Computed values

r2SCAN+rVV10 run on substrate-free Hf0.5Zr0.5O2 film 5 cation layers thick, cut parallel to the (111) plane of the monoclinic P21/c crystal, alternating planes of hafnium and zirconium, subjected to a biaxial strain of +3%, pristine surfaces (remark: not checked against measurements) finished: ⟨dM–O⟩ for surface μ_2-O = 2.04 Å, average Bader charge of 2-fold coordinated surface O = -1.29 e, ⟨dM–O⟩ for surface μ_3-O = 2.14 Å, average Bader charge of 3-fold coordinated surface O = -1.32 e, ⟨dM–O⟩ for surface μ_4-O = 2.24 Å, average Bader charge of 4-fold coordinated surface O = -1.35 e
r2SCAN+rVV10 run on substrate-free ZrO2 film 6 cation layers thick, cut parallel to the (010) plane of the monoclinic P21/c crystal, +3% equibiaxial strain, adsorbate-free (remark: not checked against measurements) finished: ⟨dM–O⟩ for surface μ_2-O = 2.01 Å, average Bader charge of 2-fold coordinated surface O = -1.25 e, ⟨dM–O⟩ for surface μ_4-O = 2.29 Å, average Bader charge of 4-fold coordinated surface O = -1.38 e
r2SCAN+rVV10 run on C2/m β-Ga2O3 as a free-standing (010) film of 10 cation layers, indexing cell 12.2 × 3.0 × 5.8 Å, biaxial strain: -2%, adsorbates: none (remark: not checked against measurements) finished: ⟨dM–O⟩ for surface μ_2-O = 1.78 Å, average Bader charge of 2-fold coordinated surface O = -1.22 e, ⟨dM–O⟩ for surface μ_3-O = 1.92 Å, average Bader charge of 3-fold coordinated surface O = -1.26 e
r2SCAN+rVV10 run on substrate-free HfO2 film 3 cation layers thick, cut parallel to the (-111) plane of the monoclinic P21/c crystal, relaxed in-plane lattice parameters, as-cut surface areas, clean surfaces (remark: not checked against measurements) finished: ⟨dM–O⟩ for surface μ_2-O = 1.96 Å, average Bader charge of 2-fold coordinated surface O = -1.21 e, ⟨dM–O⟩ for surface μ_3-O = 2.11 Å, average Bader charge of 3-fold coordinated surface O = -1.32 e, ⟨dM–O⟩ for surface μ_4-O = 2.17 Å, average Bader charge of 4-fold coordinated surface O = -1.35 e